| Compound | Case | Theory | Remark | Result |
|---|---|---|---|---|
| wurtzite GaN containing 16.7 at.% lanthanum relative to total cations | (0001) film, biaxial strain ε = -3%, one quasi-random cation arrangement in a Ga40La8N48 cell | r²SCAN | not checked against measurements | lattice constant a 3.222 Å; lattice constant c 5.461 Å |
| the reaction cyclo[CCHCHCHCHCH]* → cyclo[CCCHCHCHCH]* + H* on Si-terminated tetragonal WSi2(112) | - | harmonic transition-state theory on rev-vdW-DF2 | this method missed its lab check on barriers | log10 of the forward rate constant in s⁻¹ (200 °C) -3.0; log10 of the forward rate constant in s⁻¹ (300 °C) -0.3; log10 of the forward rate constant in s⁻¹ (400 °C) 1.6; log10 of the backward rate constant in s⁻¹ (300 °C, per site at unit coverages) 1.0 |
| bare Mo(110) | C atom (bonded to F and 2 C, and to Mo of the surface) of intact adsorbed hexafluorobutadiene, coverage 0.89 per nm² | r2SCAN ΔSCF on r2SCAN+rVV10 geometries | not checked against measurements; at best metastable, as a reacted form is lower | core-level C 1s binding-energy shift (relative to C bonded to 2 C and F in gaseous C4F6, after adding the adsorbate-free surface's work function) -3.55 eV; initial-state part of the C 1s shift (relative to C bonded to 2 C and F in gaseous C4F6, after adding the adsorbate-free surface's work function) -0.14 eV; final-state (screening) part of the C 1s shift (relative to C bonded to 2 C and F in gaseous C4F6, after adding the adsorbate-free surface's work function) -3.41 eV |
| electron-attachment-induced NC4H8 loss from gas-phase HfCl3(NC4H8) giving HfCl3⁻ | ligand: pyrrolidino | PBE0-D3(BJ)//ωB97X-D3(BJ) | not checked against measurements | thermochemical threshold energy at 0 K 2.88 eV |